At the RPBE//r²SCAN+rVV10 level, the reaction Al* + F* + Ga(NMe2)3(g) → Al(NMe2)* + GaF(NMe2)2(g) at the added Al atom (originally bonded to 5 F) on α-AlF3(01-12) with a single AlF3 ad-unit (A = 1.92 nm² per surface cell) (remark: not checked against measurements) shows a reaction energy of the ligand uptake step of 0.02 eV.
At the RPBE//r²SCAN+rVV10 level, the reaction Sc* + CO(g) → Sc(CO)* at a top Sc atom (originally bonded to 5 F) on five-coordinate site of ScF3(100) (A = 1.62 nm² per surface cell) (remark: not checked against measurements) shows a reaction energy of the ligand uptake step of -0.30 eV.
According to HSE06-D3(BJ)//r²SCAN+rVV10, the reaction Ga* + HCOOH(g) → Ga(HCOO)* + H* (on O) at a top Ga atom (originally bonded to 3 O) on bare (010) face of beta-phase Ga2O3 (A = 1.37 nm² per surface cell) (remark: not checked against measurements; the surface is metastable, as it has a lower form) has a reaction energy of the ligand uptake step of -3.45 eV.
At the rev-vdW-DF2//r²SCAN+rVV10 level, the reaction Ni* + F* + Hacac(g) → Ni(acac)* + HF(g) at a top Ni atom (originally bonded to 5 F) on NiF2 surface with (110) orientation (A = 1.20 nm² per surface cell) (remark: not checked against measurements) shows a reaction energy of the ligand uptake step of -0.61 eV.